Calculated properties

SrB2TeO6 (R-3) by DFT-r2SCAN → E_above_hull 135 meV/atom, crystal binding energy relative to isolated atoms 5.61 eV per atom, crystallographic density Dx 4.33 g cm⁻³, formation energy E_f calculated with spin–orbit coupling (SOC) -2.250 eV per atom